Computed values

At the DFT-r2SCAN level, the point defect As_Mn in Mn-Al compound MnAl₆ [Cmcm] (1 out of 4) shows a unit-cell edge length a of 7.566 Å, a b-axis length of 6.609 Å, a c-axis length of 8.698 Å, a ⟨d⟩ from the doped site to its 10 NNs of 2.785 Å and a relative variation of the volume per atom of 3.944 %.

At the DFT-PBEsol level, the point defect Zn_Al (next to 6 Al and 6 Co) in Co-Ni-Al compound Co₂NiAl [R3m] (dopant: Zn, 25%) shows a unit-cell edge length a of 2.549 Å, a c-axis length of 47.47 Å, a ⟨d⟩ from the doped site to its 12 NNs of 2.550 Å and a relative variation of the volume per atom of -0.194 %.

At the r2SCAN+rVV10 level, PbO [P63mc] shows a unit-cell edge length a of 3.982 Å, a c-axis length of 12.19 Å, a ρ of 8.857 g/cm³, an average nearest-neighbor distance ⟨d_NN⟩ of 2.244 Å and a mean spacing of neighbouring layers of 6.095 Å. In experiments on PbO (phase not stated), the density is 9.6 g/cm³.

At the DFT-r2SCAN level, the lead telluride PbTe [P6₃/mmc] shows a unit-cell edge length a of 4.543 Å, a c-axis length of 7.928 Å, a ρ of 7.845 g/cm³, an average nearest-neighbor distance ⟨d_NN⟩ of 3.288 Å and a shortest interatomic contact of 3.288 Å. As measured, PbTe (altaite, Fm-3m) has a density of 8.2459 g/cm³ (298 K, X-ray).